Calculated properties

crystal; space group; system; observed; functional; computed energy gap [eV]
51R-silicon carbide; No. 160; -; SiC (4H, P63mc): band gap 3.23 eV (approximate); r2SCANh; 2.95
lanthanum gallate; No. 74; -; LaGaO3 (orthorhombic perovskite, Pnma): band gap 4.4 eV; DFT-HSE06; 4.87
AuCuO4; Amm2; at 4 GPa; -; optB88-vdW; 0.00
Ni2GaBi; Pmn21; +1.5% uniaxial strain along [001]; -; DFT-PBEsol; 0.00
Ir3Ga; P63/mmc; -; -; DFT-PBE; 0.00
K2In3Ga3; R3m; -; -; PW91; 0.00
MgPb2S2Se; P3m1; -; -; HSEsol; 1.41
CaPbTi2O6; No. 25; -; -; SCAN; 2.77
lithium hydroxide; No. 129; uniaxially strained by -0.75% along [100]; -; HSE06@PBE; 6.16
MgZnSe2; No. 160; under uniaxial strain of +1.5% in the [11-20] direction, other dimensions fixed; -; HSE06@PBE; 2.54
Cd2SeTe; Pmc21; -; -; HSE06@PBE; 1.35
WMoS3Se; No. 156; ε_biax = +2% in the (0001) plane, all other strains zero; -; rev-vdW-DF2; 0.40
Na2TaNbO6; No. 225; under 2.5 GPa; -; HSE06@PBE; 3.87
CoAuCu2Zn4; No. 47; -; -; WC; 0.00
ZnCd3S3Se; No. 1; -; -; HSE06@PBE; 1.99
tantalum carbide; No. 156; -; -; rVV10; 0.00